Calculated properties

formula & symmetry & system & functional & remark & result \\
\hline
Na$_2$AgCl$_3$ & Immm & -1% biaxial strain in the (001) plane & PBE0 & - & calculated energy band gap 4.67 eV \\
V$_4$CN & P$\bar{3}$m1 & on the lattice of Ta4CN & GGA-PBEsol & - & calculated energy band gap 0.00 eV \\
CsTiO$_6$Br & P312 & on the lattice of CsTiO6I & DSH & - & calculated E$_g$ (direct) 4.315 eV \\
GaAg$_3$ & P$\bar{6}$m2 & - & HSE06 & doubtful & ⟨v$_F$⟩ 9.878 10⁵ m/s \\
Y$_3$Au$_3$Ag$_3$Al$_2$Ga & Imm2 & +3.6% uniaxial strain along [001] & GGA-PBEsol & - & unit-cell parameter a 4.677 Å; cell length b 14.05 Å; lattice constant c 6.995 Å; calculated density 9.426 g/cm^3; mean NN distance 2.858 Å; smallest first-neighbour distance of silver 2.842 Å \\
wurtzite gallium mononitride & P6$_3$mc & +2% biaxial strain in the (11-20) plane & GGA-PBEsol & - & elastic strain energy 10.79 meV/atom; mean in-plane stress σ$_∥$ (positive = tensile) 7.482 GPa \\
ZrTiAg & I4mm & - & EAM (force field) & - & single-crystal elastic constant C44 54.66 GPa; isotropic Poisson ratio (VRH) 0.374; isotropic aggregate V$_P$ 4.479 km s⁻¹; aggregate shear-wave velocity V$_S$ 2.010 km s⁻¹; Θ$_D$ (elastic) 250.4 K \\
CdZn$_3$S$_3$Se & P3m1 & - & GLLB-SC & - & calculated energy band gap 2.51 eV \\
CdHgS$_2$ & P$\bar{4}$m2 & at 4 GPa & GGA-PBEsol & - & softest optical mode frequency at q = 0 (negative if unstable) 13.87 cm^-1 \\
Mg4ZnHgO6 & C2/m & - & HSE06 & - & formation energy per atom -2.03 eV atom⁻¹ \\
WNi$_2$ & Immm & - & SevenNet-0 (machine-learned potential) & - & shear modulus (VRH average) 67.62 GPa; Young's modulus E in the Hill approximation 187.7 GPa; isotropic Poisson ratio (VRH) 0.388; isotropic aggregate V$_P$ 5.264 km s⁻¹; aggregate shear-wave velocity V$_S$ 2.250 km s⁻¹; Θ$_D$ (elastic) 326.4 K \\
TaRu$_3$Al$_2$ & P4/mmm & - & HSE06 & - & softest optical mode frequency at q = 0 (negative if unstable) 94.65 cm^-1 \\
Hf$_2$Ti$_2$Al$_3$ & P6/mmm & - & HSE06 & - & DOS within ~0.2 eV of E$_F$ 0.336 states/eV per atom; shear modulus (VRH average) 97.35 GPa; Young's modulus E in the Hill approximation 229.1 GPa; single-crystal elastic constant C11 281.2 GPa; single-crystal elastic constant C12 44.19 GPa; single-crystal elastic constant C13 53.27 GPa \\
SiSe$_2$F$_5$ & C2/m & +1.5% shear strain between [100] and [010] & r²SCAN+D3(BJ) & - & DOS within ~0.2 eV of E$_F$ 0.111 states/eV per atom; elastic strain energy 0.360 meV/atom; shear stress component 0.489 GPa \\
WVTiC$_3$ & P$\bar{6}$ & - & HSE06 & - & DOS within ~0.2 eV of E$_F$ 0.185 states/eV per atom; DOS spin polarization near E$_F$ 12.10 %; shear modulus (VRH average) 180.2 GPa; Young's modulus E in the Hill approximation 447.4 GPa; single-crystal elastic constant C11 531.3 GPa; single-crystal elastic constant C12 135.6 GPa \\
ordered MgS$_{0.25}$Se$_{0.25}$Te$_{0.5}$ & R3m, no. 160 & - & r²SCAN & - & calculated density 3.330 g/cm^3; mean NN distance 2.602 Å; unit-cell parameter a 4.330 Å; lattice constant c 42.70 Å; average nearest-neighbor distance at the 4-coordinate Mg site 2.662 Å \\
SbGaSO$_6$ & P312 & - & HSE06 & - & calculated energy band gap 2.72 eV \\
LuCuSi & P6$_3$mc & - & HSE06 & - & softest optical mode frequency at q = 0 (negative if unstable) 99.28 cm^-1 \\
LaSi$_2$Sb & P4/mmm & - & HSE06 & - & average volume per atom 22.3 Å³ per atom \\
TaNbCo$_4$B$_4$ & Cmmm & - & optB86b-vdW & - & DOS within ~0.4 eV of E$_F$ 0.621 states/eV per atom; NbCo$_2$B$_2$–TaCo$_2$B$_2$ mixing energy (I4/mmm endmembers as reference) -0.237 meV/atom \\
AgBiSTe & R3m & - & HSE06 & without LO-TO splitting & highest Γ-point phonon frequency 184 cm^-1 \\
Mn$_2$PdGe & P4/mmm & - & MS-B86bl & - & calculated energy band gap 0.00 eV \\
Sc$_2$MnRu$_3$Si$_4$ & C222 & - & r²SCAN & - & calculated density 5.966 g/cm^3; mean NN distance 2.479 Å; unit-cell parameter a 5.669 Å; cell length b 9.707 Å; lattice constant c 5.669 Å; average distance from Mn to its 4 nearest neighbors 2.398 Å \\
RbZnBiF$_6$ & P312 & - & PET-MAD-S 1.6 (machine-learned potential) & - & average volume per atom 19.3 Å³ per atom \\